GeTe, atomically thin sheet by PBEsol => ionization energy 4.06 eV
PbCl2, atomically thin sheet by PBEsol => ionization energy 7.23 eV
NaBiCl4, atomically thin sheet by PBEsol => ionization energy 7.49 eV
Sc4Te3Se3, sheet by PBE => ionization energy 5.51 eV
In2TeSe, atomically thin sheet, uniaxial strain of +1% in the sheet plane, transverse to the shortest primitive vector by HSE06 (remark: doubtful) => ionization energy 5.78 eV
GaSe, atomically thin sheet, keeping the GaTe lattice by PBE+D3(BJ) => ionization energy 5.73 eV
GeBi2Te4, atomically thin sheet, uniaxial strain of +1% in the sheet plane, transverse to the shortest primitive vector by PBEsol (remark: doubtful) => ionization energy 4.69 eV
HfPtSe4, atomically thin sheet by HSE03 => ionization energy 5.61 eV
Bi2S3, atomically thin sheet by WC => ionization energy 6.39 eV
AlGa5Se6, sheet, +1.5% biaxial strain in its plane by r2SCAN (remark: doubtful) => ionization energy 5.97 eV
ZrSSe, atomically thin sheet by HSE03 => ionization energy 6.39 eV
Ga3As3H2, atomically thin sheet by PBEsol (remark: doubtful) => ionization energy 3.66 eV
SnAsSe3, sheet, +1.2% uniaxial strain in its plane, at right angles to a shortest lattice vector by LDA => ionization energy 5.29 eV
GeS, sheet by HSEsol => ionization energy 4.87 eV
Ge2SSe, sheet by PBEsol => ionization energy 4.77 eV
VSeTe, atomically thin sheet, strained -1% along both in-plane axes by PBE => ionization energy 5.15 eV
In3GaSe3S, atomically thin sheet by HSE06 => ionization energy 6.47 eV
ZnSn3O4, atomically thin sheet, keeping the CdSn3O4 lattice by HSE06 (remark: doubtful) => ionization energy 5.73 eV
AlS, sheet, on the lattice of AlSe by r2SCAN => ionization energy 5.51 eV
MnI2, atomically thin sheet by HSE06 => ionization energy 6.52 eV
MoSSe, atomically thin sheet, strained -1% along both in-plane axes by r2SCAN => ionization energy 5.77 eV
WMoO6, atomically thin sheet by LDA (remark: doubtful) => ionization energy 8.25 eV
WMoS4, atomically thin sheet, strained +4% along both in-plane axes by HSE06@PBE => ionization energy 5.77 eV
SnNiBr4, atomically thin sheet by WC => ionization energy 5.72 eV
Mg2SnBr6, atomically thin sheet, strained +0.8% along both in-plane axes by PBE => ionization energy 6.40 eV
GeSe, sheet, +2% uniaxial strain in its plane, at right angles to a shortest lattice vector, other dimensions held by HSE06 => ionization energy 4.53 eV
GeBiSbTe4, sheet by HSE06 (remark: doubtful) => ionization energy 5.24 eV
GeSSe, atomically thin sheet, strained +1% along both in-plane axes by HSE06+D3(BJ) (remark: doubtful) => ionization energy 6.54 eV
MoO3, atomically thin sheet by TPSS => ionization energy 8.53 eV
SnO, atomically thin sheet, uniaxial strain of +3% parallel to the shortest primitive vector by r2SCAN => ionization energy 5.72 eV
As2Te3, atomically thin sheet, strained +1.2% along both in-plane axes by r2SCAN => ionization energy 4.95 eV
BiSbSeTe2, atomically thin sheet, strained +1.5% along both in-plane axes by HSE06@PBE (remark: doubtful) => ionization energy 5.31 eV